DFT results

GGA-PBEsol run on NaMo3O2N2 (P21/m) finished: magnetization M = 0.00 μB/atom
HSE06 run on KSr4SiS4 (Pban) finished: calculated VBM–CBM gap = 1.16 eV
r²SCAN run on Ba3ZnO (Cmcm) finished: magnetization M = 0.00 μB/atom
r2SCAN+rVV10 run on Nb3Mo18Tc4S47 (Cm) (remark: the magnetic order is undecided) finished: site magnetic moment (max.) = 0.69 Bohr magnetons, μ_0M_s = 0.03 T, min(E_non-FM) − E_FM = 0.0 meV per magnetic atom
r2SCAN+rVV10 run on Zr3S4 (Cmmm) finished: bulk modulus B_0 = 107 GPa
r²SCAN run on Th2Co3Ga (P63/mmc) finished: site magnetic moment (max.) = 1.01 Bohr magnetons, μ_0M_s = 0.06 T, modulus of the electron spin polarization P(E_F) = 9 %, min(E_non-FM) − E_FM = -9 meV per magnetic atom
r²SCAN run on Ag2CdGeS4 (Pmn2_1) finished: volume = 23.0 A^3/atom
r2SCAN+rVV10 run on KGaAl4O2N4 (I-4m2) finished: ρ_calc = 3.71 g/cc, E_hull (compound itself excluded from the hull) = 75 meV/atom, cohesive energy (E_coh) = 5.48 eV/atom
r²SCAN run on Cu2Ge2HLa2N (P-4m2) finished: volume = 17.8 A^3/atom
r²SCAN run on YHf2ZrN5 (Cmcm) finished: calculated VBM–CBM gap = 0.56 eV
r²SCAN run on Ac2HfS5 (Pnma) finished: bulk modulus B_0 = 83 GPa
r2SCAN+rVV10 run on CoCuNi2Te8 (P-3m1) finished: ⟨γ⟩_Wulff = 0.49 J m-2, percentage of total facet area from the dominant form in the equilibrium morphology = 35 %, flatness of the Wulff construction = 1.73, Wulff shape elongation = 1, particle sphericity from the Wulff construction = 0.89, formation energy ΔE_f for a 5 nm crystallite = -0.068 eV/atom
r2SCANh run on AlCa7O48Sr16VW7 (P1) finished: volume = 13.5 A^3/atom
r²SCAN run on CaGe4Hf4 (P2_1/c) finished: magnetization M = 0.00 μB/atom
r2SCAN+rVV10 run on AsS39Ta14W6 (Pm) finished: bulk modulus B_0 = 56 GPa
r2SCAN+U run on MgNiO2 (R-3m) finished: magnetization M = 0.00 μB/atom
r²SCAN run on Hf2HgS4 (P-3m1) finished: bulk modulus B_0 = 24 GPa
r²SCAN run on TiTa2Fe2CoAs3 (Imm2), (021) surface, no spin (remark: may be polar) finished: surface energy σ = 2.41 J m-2
r2SCANh run on Cu3Ge2Nb2O12 (Pn-3) (remark: the magnetic order is undecided) finished: magnetization M = 0.00 μB/atom
derived from HSE06, and from the study of self-trapping (r2SCAN+rVV10, with the carrier's self-interaction removed) run on SrCa(O2)(OH)2 (P21/m) finished: calculated band gap E_g less the depth of the STH state = 1.65 eV
r²SCAN run on AuC2Ga2Ti3 (P6_3/mmc) finished: volume = 13.6 A^3/atom
r2SCAN+rVV10 run on Sb2Ti (I4/mcm) finished: modulus of elasticity in shear = 58 GPa, Young's modulus E = 145 GPa
r²SCAN run on CLaN2Zr2 (P-3m1) finished: volume = 14.1 A^3/atom
r2SCANh run on ClF31K16N16O16 (P1) finished: volume = 15.9 A^3/atom